DFT results

Task: estimate the DFT (LDA) result for Ca4BiS2I in I4/mmm.
Answer: conduction-band effective mass 0.24 mₑ